DFT results

We ran r2SCAN0 on tetragonal Zr2Ga (I4/mcm, #140) and found that its net magnetization is 0.00 Bohr magnetons per atom.